{"compound": "heavily doped ZnTe (F-43m) with 1.56% substitution of Zn by Na ([Na] = 2.8×10²⁰ cm⁻³)", "system": "periodic array of neutral dopants, at the undoped r2SCAN+rVV10 lattice, no spin-orbit coupling", "method": "DFT (r2SCAN)", "remark": "the same calculation in HSE06 missed its lab check", "theoretical change in the band gap on doping (between the host-like band edges) [eV]": -0.016}